Computed values

We ran DD-PBE0 on Si self-diffusion in bulk diamond-cubic Si (q = 0) (remark: not checked against measurements) and found that its Si self-interstitial atom formation energy is 3.82 eV.